DFT results

r2SCAN+rVV10 run on KLi2PSe4 (I-42m) finished: valence-band separation E_v1 − E_v2 = 0.05 eV
r2SCAN+rVV10 run on C₃₂H₃₄ (P1̄) finished: valence-band separation E_v1 − E_v2 = 0.23 eV
r2SCAN+rVV10 run on CsNa2I3 (Immm) finished: valence-band separation E_v1 − E_v2 = 0.00 eV
r2SCAN+rVV10 run on C14H10CdN2O5 (P2/c) finished: valence-band separation E_v1 − E_v2 = 0.00 eV